Computed values

the second intermediate in the aqueous cleavage of the Si-O bond of Si(OH)3-OAl(OH)3⁻ (a cluster model of a silicate of Al) by OH⁻, 3 further explicit waters, etchant at 1 mol/L, associative path; at this point: adduct by B3LYP-D4/C-PCM (remark: continuum solvation is poor at so high a charge) => Si-O distance (bond to the leaving group) 1.950 Å
second transition state in the aqueous cleavage of the Si-O bond of SiF3-OSi(OH)3 (a cluster model of SiO2) by water (helped by NH4⁺), 3 further explicit waters, etchant at 1 mol/L, associative path; at this point: H transfer by B3LYP-D4/C-PCM => Si-O distance (bond to the leaving group) 1.655 Å, magnitude of the imaginary frequency 392 cm-1
first intermediate in the aqueous cleavage of the Si-O bond of SiF2-O in the ring SiF2O(SiH2O) (a cluster model of strained SiO2) by HF, 3 further explicit waters, etchant at 1 mol/L, associative path; at this point: adduct by B3LYP-D4/C-PCM => Si-O distance (bond to the leaving group) 1.863 Å
first intermediate in the aqueous cleavage of the Si-O bond of SiF3-OSiH3 (a cluster model of SiO2) by HF2⁻ with NH4⁺, 3 further explicit waters, etchant at 1 mol/L, its parts already together, associative path; at this point: adduct by B3LYP-D4/C-PCM => Si-O distance (bond to the leaving group) 1.641 Å
first transition state in the aqueous cleavage of the Si-O bond of Si(CH3)(OH)2-OSiH3 (a cluster model of a low-k organosilicate) by water (helped by ethylenediamine), 3 further explicit waters, etchant at 1 mol/L, associative path; at this point: Si-O forms and 2 H transfers by B3LYP-D4/C-PCM => Si-O distance (bond to the leaving group) 1.725 Å, magnitude of the imaginary frequency 700 cm-1, Si-O distance (forming bond) 2.053 Å, angle between the forming bond and the bond to the leaving group 174 degrees
first intermediate in the aqueous cleavage of the Si-O bond of Si(CH2Cl)(OH)2-OSiH3 (a cluster model of a low-k film or a silane's monolayer) by water, 3 further explicit waters, in pure water, associative path; at this point: adduct by B3LYP-D4/C-PCM => Si-O distance (bond to the leaving group) 1.770 Å
the second transition state in the aqueous cleavage of the Si-O bond of Si(OSi(OH)3)F2-OSi(OH)3 (a cluster model of SiO2) by F⁻, 3 further explicit waters, etchant at 1 mol/L, associative path; at this point: Si-O forms by B3LYP-D4/C-PCM => Si-O distance (bond to the leaving group) 1.704 Å, magnitude of the imaginary frequency 50 cm-1, Si-O distance (forming bond) 2.888 Å, angle between the forming bond and the bond to the leaving group 78 degrees
the first intermediate in the aqueous cleavage of the Si-O bond of SiH(OH)2-OSiH3 (a cluster model of hydrogen silsesquioxane) by H3PO4, 3 further explicit waters, etchant at 1 mol/L, associative path; at this point: adduct by B3LYP-D4/C-PCM => Si-O distance (bond to the leaving group) 1.661 Å
second transition state in the aqueous cleavage of the Si-O bond of SiF-O at a corner of the cage Si4O6, whose other corners bear H (a cluster model of SiO2) by HF with H3O⁺, 3 further explicit waters, etchant at 1 mol/L, its parts already together, associative path; at this point: Si-O breaks and H transfer by B3LYP-D4/C-PCM => Si-O distance (bond to the leaving group) 1.976 Å, magnitude of the imaginary frequency 475 cm-1
aqueous Si(OCH3)2(CH=CH2)-OCH3, before any attack on the bond shown by the dash by B3LYP-D4/C-PCM => Si-O distance (bond to the leaving group) 1.643 Å
intermediate in the aqueous cleavage of the Si-O bond of Si(OH)-O at a bridgehead of the cage Si(OSiH2O)3SiH (a cluster model of SiO2) by HF, 3 further explicit waters, etchant at 1 mol/L, associative path; at this point: adduct by B3LYP-D4/C-PCM => Si-O distance (bond to the leaving group) 1.670 Å, Si-F distance (new bond) 1.717 Å, angle between the new bond and the bond to the leaving group 92 degrees
third transition state in the aqueous cleavage of the Si-O bond of SiF3-OSiH3 (a cluster model of SiO2) by OH⁻ with N(CH3)4⁺, 3 further explicit waters, etchant at 1 mol/L, its parts already together, associative path; at this point: 2 H transfers by B3LYP-D4/C-PCM => Si-O distance (bond to the leaving group) 1.880 Å, magnitude of the imaginary frequency 430 cm-1